Crystal & Space group & Case & Method & Remark & Result \\
\hline
ZrB$_{2}$ & P6/mmm & carbon interstitial defect, most favorable site, C 2-fold coordinated to B, μ_C referenced to CH$_{4}$ consumed and H$_{2}$ formed & PBEsol on rescaled r2SCAN geometries & not checked against measurements & solution energy (without zero-point energy) 5.86 eV; solution energy (with zero-point energy from r2SCAN) 5.36 eV \\
Ti$_{2}$AlN & P6$_{3}$/mmc & palladium replacing titanium & r²SCAN & not checked against measurements & solution energy (against bulk Pd and bulk Ti) 2.08 eV \\